Simulation summary

Co9Se8 (Fm-3m) by r2SCAN → bulk modulus 51 GPa